DFT results

We ran PBE0-D3(BJ)/SMD//B3LYP-D4 with 12 explicit outer waters on the aqueous equilibrium [MoO3(C3H2O4)(H2O)]²⁻ + C3H4O4 ⇌ [MoO2(C3H2O4)(C3H3O4)(OH)]²⁻ + H2O (ligand, in any protonation state: malonate) (remark: not checked against measurements, and ωB97M-V/SMD's mean absolute error on binding constants is 2.5 log units) and found that its log10 of the equilibrium constant at 25 °C is -2.2.
We ran ωB97M-V/SMD//B3LYP-D4 with no outer waters on the reaction of [TaO(OH)3(H2O)2] with C9H7NO in water to give [Ta(C9H6NO)(OH)4] and 2 H2O (ligand, in any protonation state: 8-hydroxyquinolinate) (remark: not checked against measurements, and ωB97M-V/SMD's mean absolute error on binding constants is 9.3 log units) and found that its log10 of the equilibrium constant at 25 °C is 8.7 and its standard Gibbs energy of reaction at 25 °C is -49.8 kJ/mol.
We ran PBE0-D3(BJ)/SMD//B3LYP-D4 with 12 explicit outer waters on the aqueous-phase conversion of [Ge(C6H4O2)(OH)4]²⁻ to [Ge(C6H4O2)2(OH)2]²⁻ with uptake of one C6H6O2 and release of 2 H2O (ligand, in any protonation state: catecholate) (remark: not checked against measurements, and ωB97M-V/SMD's mean absolute error on binding constants is 2.5 log units) and found that its log10 of the equilibrium constant at 25 °C is 8.6.
We ran PBE0-D3(BJ)/SMD//B3LYP-D4 with no outer waters on the reaction [AsO2(H3SiO4)(OH)]⁻ + H4SiO4 ⇌ [AsO2(H3SiO4)2]⁻ + H2O in aqueous solution (ligand, in any protonation state: silicate) (remark: not checked against measurements, and ωB97M-V/SMD's mean absolute error on binding constants is 9.3 log units) and found that its log10 of the equilibrium constant at 25 °C is -0.5.
When the aqueous-phase conversion of [Ge(OH)6]²⁻ to [Ge(C4H3O5)(OH)3]²⁻ with uptake of one C4H6O5 and release of 3 H2O (ligand, in any protonation state: L-malate) is calculated with LC-ωPBE-D3(BJ)/SMD//B3LYP-D4 with no outer waters (remark: not checked against measurements, and ωB97M-V/SMD's mean absolute error on binding constants is 9.3 log units), the log10 of the equilibrium constant at 25 °C is 27.4.
We ran ωB97M-V/SMD//B3LYP-D4 with no outer waters on the reaction of [Zr(OH)4(H2O)2] with C9H7NO in water to give [Zr(C9H6NO)(OH)3(H2O)] and 2 H2O (ligand, in any protonation state: 8-hydroxyquinolinate) (remark: not checked against measurements, and ωB97M-V/SMD's mean absolute error on binding constants is 9.3 log units) and found that its log10 of the equilibrium constant at 25 °C is 7.2 and its standard Gibbs energy of reaction at 25 °C is -41.2 kJ/mol.
When the reaction [TiO(OH)4]²⁻ + C9H7NO ⇌ [TiO(C9H6NO)(OH)3]²⁻ + H2O in aqueous solution (ligand, in any protonation state: 8-hydroxyquinolinate) is calculated with r2SCAN-D4/SMD//B3LYP-D4 with 12 explicit outer waters (remark: not checked against measurements, and ωB97M-V/SMD's mean absolute error on binding constants is 2.5 log units), the log10 of the equilibrium constant at 25 °C is 7.9.